Simulation summary

With HSE06 on r2SCAN geometries, we obtain for an O atom (bonded to 2 In and 1 Ga; to 2 In, 1 Ga and 1 Zn without the defect; 3.18 Å from the defect) at an O vacancy holding one H (charge +1; as H on metal; the missing O was bonded to 1 In and 3 Zn; nearest metals Zn at 1.9 Å, In at 1.9 Å, Zn at 2.0 Å, Zn at 3.1 Å and Zn at 3.2 Å) in low-density amorphous InGaZnO4 (4.75 g/cm³) (remark: such values missed their lab check; a learned potential made the glass) a ¹⁷O quadrupole coupling constant (C_Q) of 4.86 MHz. With HSE06 on r2SCAN geometries, we obtain for an O atom (bonded to 2 In and 1 Ga; 3.78 Å from the defect) at interstitial H (charge +1; as a hydroxyl; nearest metals Ga at 2.5 Å, Ga at 2.6 Å, In at 2.7 Å, In at 2.8 Å and In at 2.9 Å) in amorphous indium gallium oxide with an atomic In:Ga ratio of 2:1 (remark: such values missed their lab check; a learned potential made the glass) a ¹⁷O quadrupole coupling constant (C_Q) of 4.74 MHz. Calculations on an O atom (bonded to 3 In; 3.03 Å from the defect) at an O vacancy (charge +2; the missing O was bonded to 3 In; nearest metals In at 2.2 Å, In at 2.4 Å, In at 2.6 Å, In at 3.2 Å and In at 3.6 Å) in amorphous In2O3 with HSE06 on r2SCAN geometries (remark: such values missed their lab check; a learned potential made the glass) yield a ¹⁷O quadrupole coupling constant (C_Q) of 5.91 MHz. With r2SCAN, we obtain for an O atom (bonded to 1 In, 1 Ga and 1 Zn; 3.29 Å from the defect) at an O vacancy (charge 0; the missing O was bonded to 1 In, 1 Ga and 2 Zn; nearest metals In at 1.5 Å, Zn at 2.2 Å, Zn at 2.3 Å, Ga at 2.7 Å and Zn at 3.5 Å) in In-Ga-Zn oxide (amorphous, 1:1:2 metal atomic ratio) (remark: such values missed their lab check; a learned potential made the glass; the sign means little, as η is near 1) a ¹⁷O quadrupole coupling constant (C_Q) of -2.91 MHz and a quadrupole asymmetry parameter η of 0.98.